{"formula": "freestanding Hf₀.₅Zr₀.₅O₂ membrane with (101) faces and 8 cation layers, derived from the polar oIII polymorph (Pca2_1)", "case": "P ∥ c, alternating Hf/Zr planes, ε_biaxial = -3%, clean", "xc": "r2SCAN+rVV10", "remark": "not checked against measurements; it may have no barrier to the lower form; only metastable", "average bond length of 2-fold coordinated O at the negative polar surface [Å]": 1.98, "mean QTAIM charge of O coordinated by 2 cations at the negative-polarization surface [e]": -1.23, "average bond length of 3-fold coordinated O at the negative polar surface [Å]": 2.10, "mean QTAIM charge of O coordinated by 3 cations at the negative-polarization surface [e]": -1.30}